According to DFT (LDA), CH6BF4N3 (space group R3m) (at 1 GPa) has a harmonic mean of the directional hole effective masses of 3.278 mₑ.
At the PBEsol+D3(BJ) level, Ge2N2O (space group Imm2) shows a harmonic mean of the directional hole effective masses of 1.349 mₑ.
According to DFT-PBEsol, UBi2O6 (space group P-3m1) (+1% biaxial strain in the (0001) plane) has a harmonic mean of the directional hole effective masses of 1.470 mₑ, a strain energy per atom of 2.046 meV per atom and an average in-plane normal stress (+ tensile, − compressive) of 2.398 GPa.
According to DFT-PBEsol, SrGeOSe2 (space group P212121) has a harmonic mean of the directional hole effective masses of 0.663 mₑ.